Simulation summary

formula, space group, system, functional, remark, result
gaseous IrCl2Br, -, name: bromodichloroiridium, G0W0@ωB97X-D3(BJ)//ωB97X-D3(BJ), not checked against measurements, "binding energy of occupied level 1 (counted from the highest, with levels of like energy grouped) 9.4 eV; binding energy of occupied level 2 (counted from the highest, with levels of like energy grouped) 9.8 eV; binding energy of occupied level 3 (counted from the highest, with levels of like energy grouped) 9.9 eV; binding energy of occupied level 4 (counted from the highest, with levels of like energy grouped) 10.3 eV; binding energy of occupied level 5 (counted from the highest, with levels of like energy grouped) 10.5 eV; binding energy of occupied level 6 (counted from the highest, with levels of like energy grouped) 10.9 eV"
h-boron nitride, "P63/mmc, hexagonal", "substitutional O impurity at the N site complexed with a substitutional Si impurity at the B site, at the measured lattice, charge -1, spin 1/2, about C1 symmetry, nucleus: B with 3 N at 1.43 to 1.46 Å, 2.69 Å from the atom with the most spin", HSE06, this charge is never the stable one; in a test radical the isotropic part was over 25% off the all-electron value, isotropic ¹¹B hyperfine coupling a 12.1 MHz; axial ¹¹B hyperfine coupling b (A∥ = a + 2b) 0.95 MHz
clean monoclinic HfO2(-111) slab, -, "surface Hf atom (bonded to 6 O, and to N of the adsorbate; 0.8 Å below the adsorbate-free surface's top heavy atom; one of 2 alike) beside intact adsorbed SiH2(NHtBu)2, coverage 0.76 per nm²", HSE06 ΔSCF on r²SCAN+rVV10 geometries, "its lab check passed, but had no case like this; its calibration, in a metal, may not carry over; at best metastable, as a reacted form is lower; less sure for a transition metal in a compound", "core-level Hf 4f7/2 binding energy (from the vacuum level of the adsorbate-free surface, calibrated to one measured line) 21.52 eV"
clean nickel (111) surface, -, "ordered monolayer of the phosphonic acid C18H39O3P (R-PO(OH)2 → RPO3* + H2, R = octadecyl), 4.81 molecules per nm², 1 per cell", optB88-vdW on rev-vdW-DF2 geometries, not checked against measurements, "reaction energy per molecule (from the uncoated surface and the gas, negative if favourable) -2.91 eV"
HfZrO4 (hafnium zirconate), "Cmmm, orthorhombic", substitutional Pd impurity at the Hf site, r2SCAN, -, "distance from the Pd atom to its nearest neighbour, O (charge -2) 2.16 Å; displacement of the Pd atom from the lattice site (charge -2) 0.00 Å; distance from the Pd atom to its nearest neighbour, O (charge -3) 2.17 Å; displacement of the Pd atom from the lattice site (charge -3) 0.00 Å; distance from the Pd atom to its nearest neighbour, O (charge -4) 2.01 Å; displacement of the Pd atom from the lattice site (charge -4) 1.20 Å"
otherwise H-covered Si(110), -, "those unreacted Si-H bonds that were held in place (6 per cell) around the step GeCl4(g) → GeCl3* + Cl* (at two bonded surface atoms (bare Si and bare Si)), 1.3 nm² cell", finite-field PBEsol, not checked against measurements; each bond is taken as a local mode, "summed infrared intensity of their stretches (before the step, field normal to the surface) 42 km/mol"
hydroxylated anatase TiO2(001) at a terminal OH coverage of 4.7 nm⁻², -, "Ti atom (in Br2Ti; bonded to 2 Br, and to 2 O of the surface) of the adsorbed product of the step O-H* + O-TiBr3* → (O)2TiBr2* + HBr (earlier: TiBr4 binds at O-H and loses Br as HBr), coverage 0.78 per nm²", r²SCAN ΔSCF on r²SCAN+rVV10 geometries, "its lab check passed, but had no case like this; the real surface's full reconstruction is left out; the product may have lower forms; less sure for a transition metal in a compound", core-level Ti 2p3/2 binding-energy shift (relative to the substrate's own line) -0.61 eV; initial-state part of the Ti 2p3/2 shift (relative to the substrate's own line) -0.83 eV; final-state (screening) part of the Ti 2p3/2 shift (relative to the substrate's own line) 0.22 eV
boundary diffusion of Al in hcp Ru along the (11-22)[1-100] symmetric tilt boundary, -, -, PBEsol, the same calculation in r2SCAN missed its lab check, segregation energy from its most stable site in bulk Ru (negative if bound) -0.34 eV